{"formula": "amorphous In-Ga-Zn oxide (In:Ga:Zn = 2:1:2)", "case": "Ga atom (bonded to 5 O; 3.40 Å from the defect) at interstitial H (charge -1; as H on metal; nearest metals Zn at 1.7 Å, Ga at 2.0 Å, Zn at 2.0 Å, Ga at 3.1 Å and Zn at 3.2 Å)", "xc": "r²SCAN", "remark": "such values missed their lab check; a learned potential made the glass; usually not the lowest form at this charge", "quadrupole coupling C_Q of ⁷¹Ga [MHz]": -18.7, "field-gradient asymmetry η": 0.74}